Ti3SiC2 (space group P6_3/mmc), vacancy-assisted zirconium migration, replacing silicon, with a silicon-site vacancy as its partner by PBEsol on r²SCAN geometries (remark: not checked against measurements; activation energies built on it missed their lab check) → activation energy for migration within the (001) plane 1.01 eV, E_saddle,max (solute hops) − E_min (solute–vacancy pair) 1.01 eV
vacancy-mediated diffusion of substitutional Cl paired with a vacancy on the Ru sublattice along the Σ3 (111)[1-10] symmetric tilt boundary of CsCl-type RuAl by PBEsol (remark: not checked against measurements; may depend on the cell's width) → [1-10] migration barrier 2.89 eV, [11-2] migration barrier 2.89 eV, lowest-direction migration energy relative to bulk 0.53 eV, migration barrier in the easiest direction minus the bulk's, plus the segregation energy -2.64 eV
zircon (ZrSiO4), gold hopping between interstitial positions, path: the lowest for long-range travel along one line, charge +1 by HSE06 (remark: not checked against measurements) → diffusion barrier 0.14 eV, migration volume ΔVm = ∂Em/∂P -0.1 Å^3, ∂Em/∂ε_biax in the (001) plane, tensile strain positive -13 meV/%, change in migration barrier per unit tensile strain, uniaxial stress along [100] -6 meV/%
ScAl (space group Pm-3m), vacancy-assisted rhenium migration, initial configuration Re on Sc site plus V(Sc), ground-state pair has Re shifted to the Al site by PBEsol on r²SCAN geometries (remark: not checked against measurements; activation energies built on it missed their lab check) → activation energy for migration in three dimensions 2.15 eV, E_saddle,max (solute hops) − E_min (solute–vacancy pair) 2.15 eV
RuSi (space group Pm-3m), vacancy-assisted germanium migration, replacing ruthenium, with a ruthenium-site vacancy as its partner by PBEsol on r²SCAN geometries (remark: not checked against measurements; an upper bound; activation energies built on it missed their lab check) → activation energy for migration in three dimensions 3.19 eV, E_saddle,max (solute hops) − E_min (solute–vacancy pair) 0.74 eV
rock-salt TaC (space group Fm-3m), Nb migration by the vacancy mechanism, path: the lowest for long-range travel, on Ta's site, paired with a vacancy of Ta by r2SCAN (remark: not checked against measurements) → diffusion barrier 5.36 eV
diffusion of the pair of substitutional Sn and a vacancy on Si sites in bulk tetragonal MoSi2 by PBEsol (remark: the same calculation in r2SCAN missed its lab check) → migration barrier Em 0.86 eV
diffusion of the interstitial B in bulk Al3Sc by RPBE (remark: the same calculation in r2SCAN missed its lab check) → migration barrier Em 1.57 eV
VN (space group P-6m2), vacancy-assisted tantalum migration, replacing vanadium, with a vanadium-site vacancy as its partner by optB86b-vdW on r²SCAN geometries (remark: not checked against measurements; activation energies built on it missed their lab check) → activation energy for migration within the (001) plane 3.15 eV, upper bound on the barrier to 3D long-range migration, Em 3.74 eV, E_saddle,max (solute hops) − E_min (solute–vacancy pair) 3.15 eV
OsAl (space group Pm-3m), vacancy-assisted tin migration, replacing osmium, with an osmium-site vacancy as its partner by r2SCAN (remark: not checked against measurements; an upper bound; activation energies built on it missed their lab check) → activation energy for migration in three dimensions 3.13 eV, E_saddle,max (solute hops) − E_min (solute–vacancy pair) 1.73 eV
diffusion of the O self-interstitial in bulk monoclinic HfO2, charge -2 by r2SCAN (remark: this method missed its lab check; no finite-size charge correction) → migration barrier Em 0.23 eV
Ti2N (space group P4_2/mnm), iron hopping between interstitial positions by RPBE on r²SCAN geometries (remark: not checked against measurements) → migration barrier Em (∥ [001]) 0.31 eV, upper bound on the barrier to 3D long-range migration, Em 2.03 eV, solution energy at the highest saddle point, relative to bulk Fe 3.61 eV